rev-vdW-DF2 run on transition state for H penetration into the Rh(111) surface, 10.6 hydrogen adatoms per square nanometer (6 per cell), all left on the surface but the most weakly bound, which is between its best surface site and its best buried site no deeper than 2.15 Å finished: height h of H above the top atoms of the bare surface = -0.17 Å, shortest H–Rh distance = 1.68 Å, nearest-neighbor H–H distance between this atom and the rest of the layer = 2.95 Å, Bader net atomic charge Q(H) = -0.12 e
rev-vdW-DF2 run on substitutional H at the Sc site 4.9 Å below the Al/Sc-terminated Al3Sc(111) surface, H sits at the side of the vacancy, whose formation is included finished: height h of H above the top atoms of the bare surface = -3.43 Å, off-site displacement of H = 2.06 Å, shortest H–Al distance = 1.86 Å, shortest H–Sc distance = 2.02 Å, Bader net atomic charge Q(H) = -0.99 e, largest shift in a host atom's position = 0.09 Å
rev-vdW-DF2 run on transition state for diffusion of H into the Si-terminated tetragonal MoSi2(112) surface, 9.7 hydrogen adatoms per square nanometer (8 per cell), all left on the surface but the most weakly bound, which is between its best surface site and its best buried site no deeper than 2.15 Å finished: height h of H above the top atoms of the bare surface = -1.74 Å, shortest H–Si distance = 1.64 Å, shortest H–Mo distance = 1.74 Å, nearest-neighbor H–H distance between this atom and the rest of the layer = 3.87 Å, Bader net atomic charge Q(H) = -0.64 e
rev-vdW-DF2 run on surface-bound H atom on a slab of NiSi(111) with Ni and Si in the top layer, axes b < a < c, the most weakly bound atom of an adsorbed layer of 10.4 H atoms/nm² (8 per cell), with the others left on the surface, most stable site (remark: metastable, as a structure with two adatoms bonded lies lower) finished: height h of H above the top atoms of the bare surface = 1.30 Å, shortest H–Si distance = 1.51 Å, nearest-neighbor H–H distance between this atom and the rest of the layer = 2.36 Å, Bader net atomic charge Q(H) = -0.56 e
rev-vdW-DF2 run on transition state for H penetration into the Ru(10-10) surface, H coverage 1.4 atoms/nm², between the most stable surface site and the most stable subsurface site up to 2.15 Å deep finished: height h of H above the top atoms of the bare surface = -0.68 Å, shortest H–Ru distance = 1.68 Å, Bader net atomic charge Q(H) = -0.21 e
rev-vdW-DF2 run on H adsorbed on Mo(110), H coverage 10.7 atoms/nm² (6 per cell), most weakly bound adatom at its most stable site, the rest staying adsorbed finished: height h of H above the top atoms of the bare surface = 1.15 Å, shortest H–Mo distance = 1.92 Å, nearest-neighbor H–H distance between this atom and the rest of the layer = 2.73 Å, Bader net atomic charge Q(H) = -0.42 e
rev-vdW-DF2 run on H in place of one Al atom 4.2 Å below the Al/Ni-terminated NiAl(110) surface, H sits at the side of the vacancy, whose formation is included finished: height h of H above the top atoms of the bare surface = -3.02 Å, off-site displacement of H = 1.15 Å, shortest H–Ni distance = 1.63 Å, Bader net atomic charge Q(H) = -0.26 e, largest shift in a host atom's position = 0.07 Å
rev-vdW-DF2 run on transition state for H diffusion into Co/Si-terminated CoSi(100), 10.3 hydrogen adatoms per square nanometer (8 per cell), all left on the surface but the most weakly bound, which is between its best surface site and its best buried site no deeper than 2.15 Å finished: height h of H above the top atoms of the bare surface = -1.24 Å, shortest H–Co distance = 1.60 Å, nearest-neighbor H–H distance between this atom and the rest of the layer = 2.68 Å, Bader net atomic charge Q(H) = -0.23 e
rev-vdW-DF2 run on Si-terminated NiSi2(111) with one Si atom in the surface plane replaced by H, H sits at the side of the vacancy, whose formation is included (remark: metastable, as the impurity lies lower away from the site) finished: height h of H above the top atoms of the bare surface = -0.29 Å, off-site displacement of H = 1.06 Å, shortest H–Ni distance = 1.62 Å, shortest H–Si distance = 1.73 Å, Bader net atomic charge Q(H) = -0.35 e, largest shift in a host atom's position = 0.11 Å